DFT results

thermal ALD of TiSi2 on Si-terminated C54-TiSi2(111) from TiCpCl3, then SiCl4, then H2, doses: 10 Pa for 2 s then 100 Pa for 10 s then 100 Pa for 10 s, with 5 s purges | a mean-field microkinetic model on RPBE//rev-vdW-DF2 (worse than guessing on published processes) (remark: this model missed its lab check; the model has no sink for the precursor's carbon, so any that stays limits growth; saturation is unsure, as dense layers rebuild the surface; no growth of TiSi2; that may be false, as this functional puts deposition too far uphill) | net GPC (Si, 100 °C) 0.00 atoms/nm² | net GPC (Ti, 100 °C) 0.00 atoms/nm² | net GPC (Si, 200 °C) 0.00 atoms/nm² | net GPC (Ti, 200 °C) 0.00 atoms/nm² | net GPC (Si, 300 °C) 0.00 atoms/nm² | net GPC (Ti, 300 °C) 0.00 atoms/nm²
thermal ALD of WSi2 on Si-terminated tetragonal WSi2(112) from WF6, then SiH3Cl, doses: 10 Pa for 2 s then 100 Pa for 10 s, with 5 s purges | a mean-field microkinetic model on RPBE//rev-vdW-DF2 (worse than guessing on published processes) (remark: this model missed its lab check; some by-products' volatility is assumed; saturation is unsure, as dense layers rebuild the surface; no growth of WSi2; that may be false, as this functional puts deposition too far uphill; not yet steady) | net GPC (Si, 100 °C) 0.00 atoms/nm² | net GPC (W, 100 °C) 0.00 atoms/nm² | net GPC (Si, 300 °C) -0.055 atoms/nm² | net GPC (W, 300 °C) 0.022 atoms/nm²